Simulation summary

Compound & System & Functional & Remark & Result \\
\hline
Si(001)-2×1 surface without adsorbates & band of the symmetric B-H stretch of BH2 bonded to two Ge (one mode per cell) at the reacting site after the step BH3(g) → BH2* + H* (at the two atoms of one dimer (bare Ge and bare Ge)), 2.4 nm² surface cell & DFT (PBEsol) & the product may have lower forms & harmonic wavenumber 2450 cm-1 \\
α-cristobalite SiO2(101) with 4.9 single silanols per nm² & band of the O-H stretch of hydrogen-bonded OH bonded to Si (the higher in wavenumber of 2 such; one mode per cell) at the reacting site after the step O-H* + SiPh(OMe)3 → O-SiPh(OMe)2* + MeOH, 1.6 nm² cell & r2SCAN+rVV10 & such values missed their lab check in r2SCAN+rVV10; the product may have lower forms & harmonic wavenumber 3561 cm-1; harmonic wavenumber with D in place of H 2598 cm-1 \\